Computed values

Q: What does PBEsol give for bulk Si with 1 C, 1 O and 1 H added (charge state −1, configuration 943667)?
A: The energy from the start is -0.33 eV.